First-principles data

According to PBEsol on r2SCAN geometries, the recoil ejection of SiO from the surface of H-terminated Si₀.₅Ge₀.₅(100)-(2×1), one H per dimer atom, with added O at 13.1 nm⁻² (SiO incl. shared ligands, outward surface-normal kick, 3 Si-O, 1 O-Si surface bonds, Si 4.83 Å below the top atom, 1.22 nm² cell, 0 K) (remark: not checked against measurements) has a frozen-atom removal energy (to take neutral SiO far away with every atom frozen) of 15.08 eV.